Simulation summary

GLLB-SC predicts that Na2Ca5I12 (space group C2/m, No. 12) has a computed band gap in GLLB-SC of 6.35 eV.

r²SCAN gives CsV3O6(SeO3)(TeO3) (space group P63, No. 173) a largest longitudinal piezoelectric stress coefficient of 0.51 C/m², a largest longitudinal piezoelectric strain coefficient of 6.2 pC/N, a largest longitudinal piezoelectric voltage coefficient of 66.0 mV m/N, a largest piezoelectric shear coefficient of 8.2 pC/N, a hydrostatic piezoelectric coefficient of 12.1 pC/N and a largest coupling of a longitudinal thickness vibration of 4.6 %.